Calculated properties

adsorbate-free Mo(110), gain peak (mostly the N-C stretch of CH3 bonded to N) in the infrared difference spectrum (after less before, reacting groups only, field normal to the surface, 20 cm-1 line width) of the step NMe2* → NMe* + CH3* (earlier: NMe2 is adsorbed alone), 1.1 nm² cell | r2SCAN+rVV10 (remark: such values missed their lab check in r2SCAN+rVV10; the product may have lower forms) | harmonic wavenumber 1072 cm-1
C-substituted AlSb (F-43m, 3.12% C occupancy on the Sb site, 5.4×10²⁰ cm⁻³), periodic array of neutral dopants, at the undoped r2SCAN+rVV10 lattice, no spin-orbit coupling | LAK on r2SCAN geometries (remark: not checked against measurements) | number of free holes per dopant 1
the reaction SiH3N(CH3)2* → N(CH3)2* + SiH3* on Si-terminated MnP-type RhSi(011) (axes b < a < c) precovered with 10.1 F per nm², 1.58 nm² cell | RPBE//rev-vdW-DF2 (remark: the surface itself rearranges; the layer rearranges into a lower form than its reference; it may split as it lands; the layer has a lower arrangement that the search missed; the barrier may be far too high, as the path may not begin at the reactant's lowest pose; counts from the reactant's rearranged layer; the top may be too high, as its layer is in a higher form than the reactant's; may include a further rebuilding of the surface; only an estimate, as no saddle converged; further bonds break past the saddle) | activation barrier from the adsorbed reactant 0.64 eV
hexagonal tungsten carbide [P-6m2], sulfur interstitial defect (S(i)), S takes a site of C and pushes that atom out, under 1 bar each of H2S and H2, if no compound forms | PBEsol on rescaled r2SCAN geometries (remark: not checked against measurements) | log10 of the solubility in S atoms per host atom (100 °C) -81.6 | log10 of the solubility in S atoms per host atom (400 °C) -46.4 | log10 of the solubility in S atoms per host atom (800 °C) -29.9
amorphous Ta2O5 surface with OH at an areal density of 4.7 nm⁻², O atom (in C6H19N3OTa; bonded to H and Ta; accepting an H bond from O, donating an H bond to O) of the adsorbed product of the step O-Ta(NMe2)4* + H2O → O-Ta(NMe2)3(OH)* + HNMe2 (earlier: Ta(NMe2)5 binds at O-H and loses NMe2 as HNMe2), coverage 0.79 per nm² | r2SCAN+rVV10 (remark: one small patch, and a learned potential made the glass; the surface is metastable, as it has a lower form; the product may have lower forms) | bond length O-H 0.97 Å | bond length O-Ta 2.08 Å | hydrogen-bond length from H to its acceptor (accepted from O) 1.39 Å | hydrogen-bond length from H to its acceptor (donated to O) 2.24 Å | height above the adsorbate-free surface's top heavy atom -0.4 Å
orthorhombic iridium monosilicide [Pnma], aluminum replacing iridium (AlIr) | RPBE on r2SCAN geometries (remark: not checked against measurements) | solution energy (against bulk Al and bulk Ir) 0.34 eV
diamond cubic Si [Fd-3m], Te on Si's site next to interstitial O, net spin 1 μB at charge +1 and 0 μB at charge 0 | DD-r2SCAN (remark: depends on the cell's size; such values missed their lab check) | relaxation energy (charge +1, from the geometry of charge 0) 0.01 eV | Huang Rhys factor (charge +1, from the geometry of charge 0) 0.61 | effective phonon energy (charge +1, along the +1/0 configuration coordinate) 23 meV | relaxation energy (charge 0, from the geometry of charge +1) 0.01 eV | Huang Rhys factor (charge 0, from the geometry of charge +1) 0.59 | effective phonon energy (charge 0, along the +1/0 configuration coordinate) 23 meV
amorphous In2O3, O atom (of a hydroxyl; neighbours In at 2.14 Å (which has 5 O), In at 2.28 Å (5 O), In at 2.34 Å (6 O); H at 1.027 Å; 1.03 Å from the defect) at interstitial H (charge +1; as a hydroxyl; nearest metals In at 2.6 Å, In at 2.7 Å, In at 2.7 Å, In at 2.9 Å and In at 2.9 Å) | r2SCAN ΔSCF (remark: a learned potential made the glass; without the cell's charged background, about 0.2 eV higher per unit of positive charge) | core-level O 1s binding-energy shift (relative to its element's mean in the defect-free film) 1.20 eV
diamond (carbon), complex formed by a substitutional magnesium impurity and a hydrogen interstitial defect (Mg(C)–H(i)), charge 0, spin 1/2, about Cs symmetry | r2SCAN on HSE06 geometries | net spin on all the C atoms 0.94 electrons | net spin on all the H atoms 0.01 electrons | net spin on all the Mg atoms 0.05 electrons
hydroxylated m-HfO2(-111) with 2.3 terminal and 2.3 bridging OH groups per nm², reaction O-Ta(NMe2)4* + H2O → O-Ta(NMe2)3(OH)* + HNMe2 (co-reactant's ligand exchange; following O-H* + Ta(NMe2)5 → O-Ta(NMe2)4* + HNMe2; the grafted Ta is bonded to one O and one OH of the surface), 1.31 nm² cell | transition-state theory on HSE06-D3(BJ)//r2SCAN+rVV10 (remark: r2SCAN+rVV10 missed its lab check on barriers; a barrierless path may exist; the barrier may be largely the molecule's release from another site) | log10 of the rate of crossing the barrier in s⁻¹ (from the gas at 1 Torr, per free site, 200 °C) -1.5 | log10 of the rate of crossing the barrier in s⁻¹ (from the gas at 1 Torr, per free site, 300 °C) -0.9 | log10 of the rate of crossing the barrier in s⁻¹ (from the gas at 1 Torr, per free site, 400 °C) -0.4 | log10 of the rate constant of crossing the barrier in s⁻¹ (from the adsorbed state, 100 °C) -3.3 | log10 of the rate constant of crossing the barrier in s⁻¹ (from the adsorbed state, 200 °C) 0.3 | log10 of the rate constant of crossing the barrier in s⁻¹ (from the adsorbed state, 300 °C) 2.6
h-BN [P63/mmc], C on N's site next to Mg on B's site, at the measured lattice, charge +1, spin 1/2, about Cs symmetry, nucleus: N with 3 B at 1.44 to 1.45 Å, 2.45 Å from the atom with the most spin, mean of 2 alike, the lower in isotropic coupling's size of 2 such | r2SCAN on HSE06 geometries | quadrupole coupling eQVzz/h of ¹⁴N -0.12 MHz | net spin on the atom (in its Voronoi cell) 0.031 electrons
cubic rhodium metal [Fm-3m], Mn_Rh-O_i pair, 108-site supercell, 4.19 Å apart, sharing 1 host neighbour, O beside 4 Rh | RPBE on rescaled r2SCAN geometries (remark: not checked against measurements) | binding energy (positive if they attract) 0.069 eV
the reaction Ru(CO)4* → Ru(CO)3* + CO* on Ru/Si-terminated CsCl-type RuSi(110) precovered with 5.1 Cl per nm², 0.97 nm² cell | optB88-vdW//rev-vdW-DF2 (remark: the same calculation in rev-vdW-DF2 missed its lab check on clean surfaces' barriers; the barrier may be too high, as the path starts above the reactants' lowest state; the saddle has no imaginary mode on a rigid slab; the layer rearranges into a higher form than its reference, and a lower one may exist; the clean surface's value is doubtful) | energy of the transition state less that on the clean surface, both relative to the gas 0.49 eV
amorphous In-Ga-Zn oxide (In:Ga:Zn = 5:1:6), Zn atom (bonded to 4 O at 1.93 to 2.03 Å), defect-free, quenched sample 5 | r²SCAN (remark: such values missed their lab check; a learned potential made the glass) | quadrupole coupling C_Q of ⁶⁷Zn 20.3 MHz | field-gradient asymmetry η 0.43
abstraction reaction Ga(C2H5)3 + NH2 → Ga(C2H4)(C2H5)2 + NH3 in the gas phase | ωB97X-D3(BJ) | Hirshfeld charge on the Ga in the first product 0.42 e | N-H distance (new bond in the second product) 1.01 Å | N-H Mayer bond order (new bond in the second product) 1.00 | Hirshfeld charge on the N in the second product -0.33 e
antipolar Pbca phase of HfO2 with Al and V substituted on 9.38% and 9.38% of the cation sites, respectively, stress-free, one quasi-random Hf26Al3V3O64 cell | r2SCAN+rVV10 | effective coordination number of Al 5.0 | mean bond length of Al 1.920 Å | effective coordination number of Hf 6.7 | mean bond length of Hf 2.124 Å | effective coordination number of V 4.3 | mean bond length of V 1.820 Å
gaseous SnOI2, name: diiodooxotin | binary-encounter-Bethe (BEB) theory on Hartree-Fock orbitals with an ωB97M-V threshold (remark: not checked against measurements) | electron-impact ionization rate coefficient (Maxwellian electrons, kT = 2 eV) 4.9e-16 m³/s
cubic cobalt disilicide [Fm-3m], In on Si's site near Si on Co's site | PBEsol + defect scattering theory (remark: not checked against measurements) | residual resistivity in the dilute limit 8.23 μΩ cm per at.%
zinc-blende ZnS [F-43m], germanium replacing zinc (GeZn), net spin 1 μB at charge +1 and 0 μB at charge 0 | r2SCAN + one-dimensional multiphonon theory with HSE06 coupling (remark: other routes probably dominate; such values missed their lab check badly, and real capture can be far faster) | direct multiphonon capture cross-section at 300 K (hole capture at charge 0) 2.7e-20 cm²
Al0.25Ga0.75N with Si3N4 films on its polar faces, N atom (bonded to 1 H at 1.02 Å, 1 Si at 1.71 Å and 1 Ga at 1.89 Å; 3.9 Å from the defect's centre; 1.2 Å into the amorphous Si3N4 from the interface at the metal face (0001) of Al0.25Ga0.75N) at interstitial H (charge -1; 0.9 Å into the amorphous Si3N4 from the interface at the metal face (0001) of Al0.25Ga0.75N) in a stack | PBEsol ΔSCF on HSE06 geometries (remark: atoms' shifts narrowly missed their lab check; one small model of the interface; a bond of the stack has broken; includes this model's interface dipole) | core-level N 1s binding-energy shift (relative to the mean line inside the Al0.25Ga0.75N without the defect) -1.22 eV | initial-state part of the N 1s shift (relative to the mean line inside the Al0.25Ga0.75N without the defect) -1.87 eV | final-state (screening) part of the N 1s shift (relative to the mean line inside the Al0.25Ga0.75N without the defect) 0.65 eV
transition state in the aqueous oxidation of the Ge-Ge bond of GeH2(GeH3)-GeH3 (a cluster model of germanium) by Br2, 3 further explicit waters, etchant at 1 mol/L, one-step oxidation; at this point: 2 Ge-Br bonds form, Ge-Ge breaks and Br-Br breaks | ωB97M-V/SMD//B3LYP-D4 | Ge-Ge Wiberg bond order (bond to the leaving group) 0.58 | intrinsic atomic orbital charge on the central Ge 0.19 e | intrinsic atomic orbital charge on the leaving Ge 0.39 e | Ge-Br Wiberg bond order (forming bond) 0.34
amorphous In-Zn oxide (In:Zn = 1:2), O atom (neighbours Zn at 1.96 Å (which has 4 O), Zn at 2.01 Å (4 O), In at 2.12 Å (5 O), Zn at 2.28 Å (4 O)), defect-free, quenched sample 6, 1 eV broadening, energy scale calibrated to ZnO's measured peak | r2SCAN with half a core hole (remark: such values missed their lab check; a learned potential made the glass) | onset of the O K-edge absorption (where the cross-section reaches 0.25 Mb) 531.76 eV | centroid of the O K-edge absorption (over 528 to 548 eV) 538.31 eV | peak energy of the O K-edge absorption (the only peak) 536.7 eV
Cl_1 on monolayer MoTe2 | rev-vdW-DF2 (remark: the same calculation in r2SCAN+rVV10 missed its lab check on barriers) | hopping diffusion barrier in the easiest direction 0.025 eV
reaction Ru(dmpd)2* + O* → Ru(dmpd)* + CH3C(CH2)CHC(CH3)CH2O* on Ru(0001), dmpd: 2,4-dimethylpentadienyl | harmonic transition-state theory on r2SCAN+rVV10//rev-vdW-DF2 (remark: the same calculation in rev-vdW-DF2 missed its lab check on barriers; the path may rise further; only an estimate, as no saddle converged) | log10 of the forward rate constant in s⁻¹ (200 °C, per site at unit coverages) 10.3 | log10 of the forward rate constant in s⁻¹ (300 °C, per site at unit coverages) 10.5 | log10 of the forward rate constant in s⁻¹ (400 °C, per site at unit coverages) 10.6 | log10 of the backward rate constant in s⁻¹ (300 °C, per site at unit coverages) -7.0